Simulation summary

Task: estimate the B3LYP-D4/C-PCM result for the solute GeH(SiH3)2-OH in liquid H2O (before any attack on the bond shown by the dash).
Answer: r(Ge–O_leaving) 1.845 Å

Task: estimate the B3LYP-D4/C-PCM result for the first transition state in the aqueous cleavage of the Ge-O bond of Ge(GeH3)3-OGeH3 (a cluster model of germanium's native oxide) by HF with H3O⁺ (3 further explicit waters, etchant at 1 mol/L, its parts already together, associative path; at this point: Ge-F forms and H transfer).
Answer: r(Ge–O_leaving) 2.100 Å, magnitude of the imaginary frequency ν‡ 77 cm^-1, internuclear distance of the nascent Ge–F bond 2.247 Å and attack angle relative to the bond to the leaving group 179 °

Q: What does B3LYP-D4/C-PCM give for the first activated complex formed as HF splits the germanium–oxygen bond of Ge(OH)3-OGe(OH)3 (a cluster mimicking GeO2) in aqueous solution (2 further explicit waters, etchant at 1 mol/L, associative path; at this point: Ge-F forms and H transfer)?
A: The r(Ge–O_leaving) is 1.775 Å, the magnitude of the imaginary frequency ν‡ is 176 cm^-1, the internuclear distance of the nascent Ge–F bond is 2.363 Å and the attack angle relative to the bond to the leaving group is 82 °.

Q: What does B3LYP-D4/C-PCM give for the second transition state in the aqueous cleavage of the Ge-O bond of Ge(GeH3)2(OH)-OGeH3 (a cluster model of germanium's native oxide) by HF (3 further explicit waters, etchant at 1 mol/L, associative path; at this point: Ge-O breaks)?
A: The r(Ge–O_leaving) is 2.628 Å and the magnitude of the imaginary frequency ν‡ is 125 cm^-1.

Q: What does B3LYP-D4/C-PCM give for the second transition state in the aqueous cleavage of the Ge-O bond of Ge(OH)3-OSiH3 (a cluster model of SiGe's oxide) by acid hydrolysis with H3O⁺ (no further explicit waters, etchant at 1 mol/L, associative path; at this point: Ge-O breaks) (remark: the vibrations don't confirm a saddle)?
A: The r(Ge–O_leaving) is 3.248 Å and the magnitude of the imaginary frequency ν‡ is 25 cm^-1.

Q: What does B3LYP-D4/C-PCM give for the first intermediate (IM1) of the aqueous Ge(OGeH3)(OH)2-OGeH3 + H3PO4 reaction (Ge–O cleavage, GeO2 cluster model) (3 further explicit waters, etchant at 1 mol/L, associative path; at this point: adduct)?
A: The r(Ge–O_leaving) is 1.819 Å.

Task: estimate the B3LYP-D4/C-PCM result for the first intermediate in the aqueous cleavage of the Ge-O bond of GeF3-OSi(OH)3 (a cluster model of a silicate of Ge) by water (3 further explicit waters, in pure water, associative path; at this point: adduct).
Answer: r(Ge–O_leaving) 1.757 Å

Q: What does B3LYP-D4/C-PCM give for the second intermediate in the aqueous cleavage of the Ge-O bond of Ge(OH)3-OSiH3 (a cluster model of SiGe's oxide) by H3PO4 (1 further explicit water, etchant at 1 mol/L, associative path; at this point: adduct)?
A: The r(Ge–O_leaving) is 2.055 Å.

Q: What does B3LYP-D4/C-PCM give for the second transition state in the aqueous cleavage of the Ge-O bond of Ge(OH)3-OSiH3 (a cluster model of SiGe's oxide) by OH⁻ (1 further explicit water, etchant at 1 mol/L, associative path; at this point: Ge-O breaks)?
A: The r(Ge–O_leaving) is 2.576 Å and the magnitude of the imaginary frequency ν‡ is 94 cm^-1.

Q: What does B3LYP-D4/C-PCM give for the first transition state in the aqueous cleavage of the Ge-O bond of Ge(OH)3-OSiH3 (a cluster model of SiGe's oxide) by acid hydrolysis with H3O⁺ (1 further explicit water, etchant at 1 mol/L, associative path; at this point: Ge-O forms and H transfer)?
A: The r(Ge–O_leaving) is 1.789 Å, the magnitude of the imaginary frequency ν‡ is 43 cm^-1, the internuclear distance of the nascent Ge–O bond is 2.437 Å and the attack angle relative to the bond to the leaving group is 174 °.